Simulation summary

Calculations on Cu3B2P2O9(HPO4)(OH)2 [Cc] with r²SCAN yield an electron effective mass for density of states calculations of 7.6 m₀, a NC (300 K) of 5.2e+20 cm⁻³, an energy separation to the next conduction band of the same spin of 0.00 eV, an E_CBM(opposite spin) − E_CBM of 0.12 eV, an effective mass of a hole (m*h) of 36 m₀ and a hole DOS mass mdh of 11 m₀.